First-principles data

Crystal & Space group & Theory & Energy of Cr³⁺'s ⁴T2 band [eV] & Energy of Cr³⁺'s ⁴T1(F) band [eV] \\
\hline
orthorhombic lanthanum indium oxide & - & NEVPT2 & 1.983 & 2.99 \\
monoclinic GaInO$_{3}$ & #12 & NEVPT2 & 1.93 & 2.94 \\